DFT results

An In atom (bonded to 5 O; to 6 O without the defect; 3.67 Å from the defect) at interstitial H (charge -1; as a hydroxyl; nearest metals Ga at 2.4 Å, Ga at 2.4 Å, Zn at 2.5 Å, In at 3.1 Å and In at 3.2 Å) in amorphous InGaZnO4 quenched at 3 K/ps was studied in r2SCAN meta-GGA (remark: not checked against measurements; a learned potential made the glass; metals trap two of the electrons, and in HSE06 such forms are almost never as stable as charge +1; includes a lasting rearrangement of the glass; without the cell's charged background, about 0.2 eV higher per unit of positive charge; with the core hole its sign may differ), where its initial-state In 1s core-level binding energy shift relative to the In average in the defect-free film equals 0.41 eV and its initial-state In 1s core-level shift (CLS) from the same atom's binding energy in the pristine structure equals 0.36 eV.
The band of the O-H stretch of hydrogen-bonded OH bonded to Si (the lower in wavenumber of 2 such; one mode per cell) on a-SiO2 (4.1 OH/nm²) (cell area 1.5 nm²) was studied in r²SCAN+rVV10 (remark: not checked against measurements; one small patch, and a learned potential made the glass), where its IR intensity per cell with the field normal to the surface equals 0.2 km/mol.